Computed values

## tin(II) monofluorophosphate (P2₁/c), Sb incorporated on the Sn sublattice (Sb_Sn)
HSE results
remark: further charges may be stable
(+1/0) charge transition level above the VBM: 3.06 eV
(+1/0) charge transition level below the CBM: 1.39 eV
(0/−1) charge transition level above the VBM: 3.11 eV
(0/−1) charge transition level below the CBM: 1.35 eV

## Ag1 Se2 Tm1 (P2₁2₁2₁), Ag vacancy (V_Ag)
r2SCAN with HSE06 band edges results
remark: 4f levels left out
(0/−1) charge transition level above the VBM: 0.03 eV
(0/−1) charge transition level below the CBM: 2.02 eV

## Cd1 Cu2 S2 Se2 Si1 (C2), Mg incorporated on the Cu sublattice (Mg_Cu)
HSE results
(+1/0) charge transition level above the VBM: 1.84 eV
(+1/0) charge transition level below the CBM: 0.02 eV

## gallium nitride, H interstitial defect (Hᵢ)
r²SCAN results
(+1/−1) charge transition level above the VBM: 2.22 eV